[rVV10] HfPt₄S₂Se₈ (space group Cm), nanosheet, 2 layers thick: computed smallest direct gap = 0.389 eV
[mBEEF] LaNiCu₁₁ (space group P1̄), neutral missing Cu atom (next to 9 Cu, 2 La and 1 Ni), vs. pure elements, 26 atoms/cell (remark: doubtful: it includes the strain energy of another functional's geometry): defect formation energy = 1.01 eV
[hybrid DFT (HSE06)] HfTaSi₂C₄ (space group P3m1): density of states within about 0.4 eV of the Fermi level = 0.229 states/eV per atom
[DFT-PBEsol] MgZn5S3Se3 (space group Cm), Au substituting for Zn (site 4 of 5), 1 in 15: substitution energy = 2.36 eV